Relaxed structures from a DFT study of Mg on Ga's site next to O on P's site in GaP (F-43m)

They can include metastable forms, forms that only their symmetry keeps from distorting, and reference structures, such as a clean host or a free molecule. Many lattices were held, and may come from another functional. Learned potentials proposed many of the starting structures, and made any amorphous part.

A supercell with the defect (31 Ga, 1 Mg, 1 O and 31 P atoms, charge -1, net moment 1 μB), relaxed in r2SCAN:
64
Lattice="0 0 10.9039 0 10.9039 0 -10.9039 0 0" pbc="T T T"
Ga -0.002 -0.001 0.001
Ga -2.714 2.759 0.042
Ga -5.439 5.454 0.018
Ga -0.01 5.467 0.017
Ga -2.703 8.174 0.013
P -9.545 1.367 1.349
P -9.508 6.818 1.347
P -6.816 9.555 1.349
P -4.072 1.356 1.377
P -6.798 4.082 1.358
P -4.069 6.827 1.401
P -1.332 9.519 1.385
P -1.376 4.166 1.454
Ga -8.168 0.025 2.719
Ga -10.879 2.74 2.729
Ga -5.439 2.727 2.732
Ga -8.181 5.421 2.72
Ga -5.477 8.184 2.72
Ga -2.702 10.891 2.73
Ga -10.859 8.148 2.756
Ga -2.741 5.562 2.903
P -6.805 1.372 4.098
P -1.364 1.371 4.093
P -9.58 4.132 4.066
P -4.099 4.078 4.128
P -6.829 6.812 4.091
P -4.069 9.503 4.077
P -9.508 9.557 4.086
O -1.867 6.636 4.268
Mg -0.326 5.729 5.175
Ga -2.741 8.001 5.342
Ga -8.233 2.757 5.42
Ga -0.009 10.886 5.437
Ga -2.727 2.719 5.5
Ga -5.49 5.435 5.469
Ga -8.181 8.183 5.482
Ga -5.438 10.886 5.45
P -1.375 9.449 6.738
P -4.099 1.339 6.825
P -9.565 1.365 6.807
P -6.855 4.079 6.825
P -1.383 4.099 6.804
P -9.581 6.838 6.772
P -4.099 6.776 6.826
P -6.798 9.545 6.822
Ga -8.233 5.485 8.147
Ga -2.713 10.862 8.145
Ga -8.186 0.012 8.162
Ga -5.464 2.727 8.177
Ga -0.04 2.746 8.157
Ga -2.727 5.404 8.185
Ga -10.878 8.175 8.164
Ga -5.439 8.172 8.176
P -6.819 1.362 9.542
P -1.373 1.36 9.545
P -9.565 4.097 9.539
P -6.805 6.806 9.531
P -1.364 6.811 9.533
P -4.072 9.527 9.547
P -9.545 9.555 9.537
P -4.099 4.079 9.565
Ga -5.436 0.008 10.896
Ga -8.186 2.742 10.891
Ga -8.168 8.185 10.879

A supercell with the defect (31 Ga, 1 Mg, 1 O and 31 P atoms, charge -1, net moment 1 μB), relaxed in HSE06:
64
Lattice="0 0 10.9039 0 10.9039 0 -10.9039 0 0" pbc="T T T"
Ga -0.003 -0.001 0.001
Ga -2.714 2.758 0.041
Ga -5.439 5.455 0.017
Ga -0.009 5.465 0.017
Ga -2.705 8.173 0.013
P -9.51 6.817 1.348
P -9.547 1.368 1.35
P -4.073 1.357 1.376
P -6.799 4.084 1.358
P -4.069 6.826 1.401
P -1.335 9.52 1.384
P -6.817 9.554 1.35
P -1.377 4.167 1.454
Ga -8.169 0.024 2.721
Ga -10.88 2.741 2.731
Ga -5.44 2.729 2.732
Ga -8.182 5.422 2.724
Ga -5.476 8.184 2.72
Ga -2.705 10.891 2.731
Ga -10.861 8.149 2.755
Ga -2.734 5.565 2.906
P -6.806 1.374 4.098
P -1.365 1.372 4.093
P -9.583 4.133 4.07
P -4.098 4.08 4.127
P -6.828 6.813 4.091
P -4.069 9.503 4.078
P -9.51 9.556 4.087
O -1.866 6.641 4.263
Mg -0.326 5.731 5.173
Ga -2.734 7.998 5.339
Ga -8.232 2.757 5.421
Ga -5.439 10.887 5.449
Ga -0.009 10.887 5.439
Ga -2.725 2.72 5.5
Ga -5.488 5.435 5.469
Ga -8.182 8.18 5.482
P -1.377 9.449 6.737
P -4.099 1.339 6.824
P -9.563 1.364 6.808
P -6.853 4.079 6.825
P -1.379 4.101 6.802
P -9.583 6.834 6.771
P -4.098 6.777 6.824
P -6.799 9.546 6.82
Ga -8.232 5.483 8.146
Ga -2.714 10.862 8.146
Ga -8.185 0.009 8.164
Ga -5.462 2.726 8.178
Ga -0.036 2.747 8.157
Ga -2.725 5.403 8.184
Ga -10.88 8.173 8.163
Ga -5.44 8.172 8.175
P -6.819 1.362 9.542
P -1.373 1.361 9.543
P -9.563 4.096 9.54
P -6.806 6.806 9.53
P -1.365 6.811 9.532
P -4.073 9.528 9.547
P -9.547 9.554 9.536
P -4.099 4.08 9.564
Ga -5.438 0.007 10.897
Ga -8.185 2.74 10.894
Ga -8.169 8.183 10.88

A supercell with the defect (31 Ga, 1 Mg, 1 O and 31 P atoms, charge -1, net moment 1 μB), relaxed in PBEsol:
64
Lattice="0 0 10.9039 0 10.9039 0 -10.9039 0 0" pbc="T T T"
Ga -8.193 2.727 0.002
Ga -2.726 2.742 0.028
Ga -0.013 5.45 0.011
Ga -5.449 5.45 0.016
Ga -8.21 8.162 0.026
Ga -5.465 10.901 0.003
Ga -0.012 10.888 0.016
P -9.551 1.345 1.363
P -4.099 1.364 1.372
P -6.811 4.086 1.362
P -1.368 4.122 1.418
P -9.589 6.805 1.418
P -4.073 6.817 1.392
P -6.831 9.533 1.371
P -1.379 9.513 1.391
Ga -2.735 0.002 2.731
Ga -10.881 2.726 2.735
Ga -5.441 2.744 2.743
Ga -8.191 5.414 2.734
Ga -5.467 8.173 2.731
Ga -8.21 10.878 2.742
Ga -2.639 5.58 2.828
Ga -0.143 8.077 2.827
O -1.485 6.92 3.984
P -6.823 1.356 4.093
P -1.372 1.366 4.096
P -9.572 4.107 4.08
P -4.048 4.122 4.1
P -6.832 6.809 4.095
P -9.589 9.486 4.099
P -4.073 9.512 4.087
Mg -0.284 5.724 5.18
Ga -2.639 8.076 5.324
Ga -8.213 2.745 5.432
Ga -2.732 2.726 5.492
Ga -5.457 5.449 5.455
Ga -8.192 8.17 5.489
Ga -5.449 10.888 5.453
Ga -0.013 10.893 5.454
P -4.104 1.345 6.82
P -9.557 1.364 6.815
P -6.832 4.089 6.815
P -1.383 4.106 6.797
P -9.572 6.823 6.797
P -4.048 6.804 6.782
P -6.811 9.541 6.818
P -1.368 9.486 6.782
Ga -5.466 2.726 8.178
Ga -0.037 2.744 8.16
Ga -2.732 5.411 8.178
Ga -8.213 5.472 8.159
Ga -10.881 8.168 8.178
Ga -5.441 8.161 8.16
Ga -8.194 10.902 8.176
Ga -2.726 10.876 8.162
P -6.829 1.359 9.544
P -1.376 1.354 9.549
P -9.557 4.089 9.54
P -6.823 6.811 9.548
P -1.372 6.807 9.538
P -4.098 9.532 9.54
P -4.104 4.083 9.559
P -9.551 9.541 9.559
Ga -2.735 8.173 10.901

A supercell with the defect (31 Ga, 1 Mg, 1 O and 31 P atoms, charge -1, net moment 1 μB), relaxed in RPBE:
64
Lattice="0 0 10.9039 0 10.9039 0 -10.9039 0 0" pbc="T T T"
Ga -8.193 2.727 0.001
Ga -2.726 2.741 0.027
Ga -0.013 5.45 0.009
Ga -5.451 5.453 0.014
Ga -8.209 8.162 0.026
Ga -2.734 8.172 -0.001
Ga -5.465 10.901 0.003
Ga -0.014 10.89 0.014
P -9.551 1.346 1.364
P -4.098 1.363 1.373
P -6.812 4.086 1.363
P -1.368 4.118 1.415
P -9.586 6.805 1.416
P -4.071 6.813 1.393
P -6.829 9.532 1.372
P -1.375 9.512 1.392
Ga -2.734 0.001 2.731
Ga -10.88 2.728 2.737
Ga -5.443 2.743 2.744
Ga -8.194 5.413 2.737
Ga -5.464 8.172 2.732
Ga -8.209 10.878 2.742
Ga -2.639 5.568 2.827
Ga -0.131 8.079 2.825
O -1.472 6.91 3.993
P -6.828 1.358 4.093
P -1.373 1.367 4.096
P -9.583 4.116 4.089
P -4.051 4.119 4.1
P -6.832 6.809 4.095
P -9.586 9.488 4.099
P -4.071 9.511 4.091
Mg -0.281 5.72 5.184
Ga -2.639 8.077 5.336
Ga -8.219 2.75 5.431
Ga -2.729 2.729 5.492
Ga -5.458 5.45 5.454
Ga -8.194 8.167 5.49
Ga -5.451 10.89 5.451
Ga -0.013 10.895 5.454
P -4.104 1.345 6.82
P -9.557 1.364 6.816
P -6.833 4.089 6.815
P -1.375 4.116 6.788
P -9.583 6.815 6.788
P -4.051 6.804 6.785
P -6.812 9.541 6.818
P -1.368 9.489 6.786
Ga -5.466 2.727 8.177
Ga -0.038 2.749 8.155
Ga -2.729 5.411 8.175
Ga -8.219 5.473 8.154
Ga -10.88 8.167 8.176
Ga -5.443 8.16 8.161
Ga -8.193 10.902 8.176
Ga -2.726 10.877 8.163
P -6.828 1.359 9.544
P -1.377 1.357 9.546
P -9.557 4.088 9.54
P -6.827 6.811 9.546
P -1.373 6.808 9.537
P -4.098 9.531 9.541
P -4.104 4.083 9.558
P -9.55 9.54 9.558
